Calculated properties

When Ni substituting for Al at the Σ5 (310)[001] symmetric tilt grain boundary in CsCl-type NiAl (one antisite atom per 0.78 nm²) is calculated with DFT-PBEsol (remark: not checked against measurements), the segregation energy at the most stable site, relative to a substitutional site in bulk NiAl (negative = favorable segregation) is -0.60 eV.